DFT results

At the r²SCAN level, Sn on Ta's site next to a vacancy of Ta in theta-TaN (space group P-6m2) (in the lowest form on its migration path) (remark: not checked against measurements) shows a local moment on the solute of 0.0 μB and a change in the total moment from the defect of 0.9 μB. At the r²SCAN level, Co on Zr's site in rock-salt ZrN (space group Fm-3m) (remark: not checked against measurements) shows a local moment on the solute of 2.0 μB, a change in the total moment from the defect of 2.3 μB, a slope of the formation energy with tensile biaxial strain in the (001) plane of 87 meV/% and a slope of the formation energy with tensile strain under uniaxial stress along [100] of 36 meV/%. According to RPBE, the Va(Co)–Re(Co) complex in hcp Co (in the most stable geometry along its diffusion pathway) has a local moment on the solute of -0.4 μB and a change in the total moment from the defect of -4.9 μB. At the RPBE level, the Cr(Fe) defect in bcc Fe shows a local moment on the solute of -1.9 μB and a change in the total moment from the defect of -2.5 μB.